DFT results

| Crystal | Space group | Functional | Aggregate shear-wave velocity V<sub>S</sub> [km/s] | Debye temperature from elastic wave velocities [K] |
|---|---|---|---|---|
| CsRbLi<sub>2</sub>Sn<sub>2</sub>S<sub>4</sub> | Cm | PBEsol | 1.448 | 160.2 |
| AlInB<sub>2</sub>PAs<sub>3</sub> | Cm | PBEsol | 3.279 | 412.1 |